Simulation summary

1. TaSiC₂ (P6₃mc): MACE-MPA-0 (machine-learned potential) lowest Γ-point phonon frequency excluding acoustic modes (imaginary reported as negative) 57.49 cm-1
2. Al₂YLaO₆ (P4/mmm), uniaxially strained by +1.6% along [001], zero transverse strain: PBEsol lowest Γ-point phonon frequency excluding acoustic modes (imaginary reported as negative) -170.8 cm-1
3. Al₂NP (P3m1), in the Ga₂NP lattice: MACE-MPA-0 (machine-learned potential) lowest Γ-point phonon frequency excluding acoustic modes (imaginary reported as negative) 162.9 cm-1
4. NiAs-type manganese(II) selenide (P6₃/mmc), under uniaxial strain of +1% in the [11̄00] direction: PBE lowest Γ-point phonon frequency excluding acoustic modes (imaginary reported as negative) 73.74 cm-1
5. ordered W₀.₅Mo₀.₅SeTe (P3m1), biaxially strained by +1.5% in the (0001) plane: rVV10 lowest Γ-point phonon frequency excluding acoustic modes (imaginary reported as negative) 14.00 cm-1
6. CdZnO2 (R3m), -1% biaxial strain in the (11-20) plane: PBE+D4 lowest Γ-point phonon frequency excluding acoustic modes (imaginary reported as negative) 50.82 cm-1
7. ordered Zn₀.₅Hg₀.₅Te (R3m): PBE lowest Γ-point phonon frequency excluding acoustic modes (imaginary reported as negative) 27.96 cm-1
8. ordered BaHf₀.₅Zr₀.₅O₃ (P4/mmm): PBE lowest Γ-point phonon frequency excluding acoustic modes (imaginary reported as negative) 81.05 cm-1
9. ZnNaHBr₂ (Pmmm): SevenNet-0 (machine-learned potential) lowest Γ-point phonon frequency excluding acoustic modes (imaginary reported as negative) -60.98 cm-1
10. HgPt₃O₆ (Cmmm): MACE-MPA-0 (machine-learned potential) lowest Γ-point phonon frequency excluding acoustic modes (imaginary reported as negative) 71.07 cm-1
11. Mn₃CrO₈ (C2/m): MACE-MPA-0 (machine-learned potential) lowest Γ-point phonon frequency excluding acoustic modes (imaginary reported as negative) 104.3 cm-1
12. NaLiB2F8 (Amm2): PET-MAD-S 1.6 (machine-learned potential) lowest Γ-point phonon frequency excluding acoustic modes (imaginary reported as negative) -28.94 cm-1
13. cubic hafnia (Fm3̄m): LDA lowest Γ-point phonon frequency excluding acoustic modes (imaginary reported as negative) 261.6 cm-1
14. Sr₂NI (strontium nitride iodide) (R3̄m), in the Ba₂NI lattice: SevenNet-0 (machine-learned potential) lowest Γ-point phonon frequency excluding acoustic modes (imaginary reported as negative) 32.36 cm-1
15. AlGa₂P₃ (P3m1), biaxially strained by -1% in the (0001) plane: GFN1-xTB (tight binding) lowest Γ-point phonon frequency excluding acoustic modes (imaginary reported as negative) 66.44 cm-1
16. tetragonal PTO (P4mm): PBE lowest Γ-point phonon frequency excluding acoustic modes (imaginary reported as negative) 94.91 cm-1, orientationally averaged electronic relative permittivity εr,∞ 6.149, polarization-averaged long-wavelength refractive index 2.480, optical anisotropy Δn (ne − no) -0.065; vs experiment: electronic permittivity 6.25, refractive index 2.75 (tetragonal, at 589 nm)
17. Nb₂PbCaO₆ (P4mm): SevenNet-l3i5 (machine-learned potential) lowest Γ-point phonon frequency excluding acoustic modes (imaginary reported as negative) -85.59 cm-1
18. LiHNb2O6 (R3): PBEsol lowest Γ-point phonon frequency excluding acoustic modes (imaginary reported as negative) -1419 cm-1, orientationally averaged electronic relative permittivity εr,∞ 6.283, polarization-averaged long-wavelength refractive index 2.506, optical anisotropy Δn (ne − no) -0.100
19. Mg₂Pb (magnesium plumbide) (Fm3̄m), under uniaxial strain of +1% in the [110] direction: PBEsol lowest Γ-point phonon frequency excluding acoustic modes (imaginary reported as negative) 169.2 cm-1
20. Al₂AgCo₂Ni (P4̄m2): SevenNet-0 (machine-learned potential) lowest Γ-point phonon frequency excluding acoustic modes (imaginary reported as negative) -98.81 cm-1
21. Al2AsSb (P-4m2): PBE lowest Γ-point phonon frequency excluding acoustic modes (imaginary reported as negative) 78.37 cm-1
22. ordered Cs₀.₅Rb₁.₅HBr (I4/mmm): PBE lowest Γ-point phonon frequency excluding acoustic modes (imaginary reported as negative) -57.03 cm-1, orientationally averaged electronic relative permittivity εr,∞ 2.613, polarization-averaged long-wavelength refractive index 1.616, optical anisotropy Δn (ne − no) 0.003
23. β-molybdenum disilicide, under biaxial strain of +3.6% in the (0001) plane, other dimensions fixed: PET-OMAD-S (machine-learned potential) lowest Γ-point phonon frequency excluding acoustic modes (imaginary reported as negative) 174.9 cm-1
24. BaSnO₃ (barium tin oxide) (Cmmm), in the PbSnO₃ lattice: PBE lowest Γ-point phonon frequency excluding acoustic modes (imaginary reported as negative) 123.2 cm-1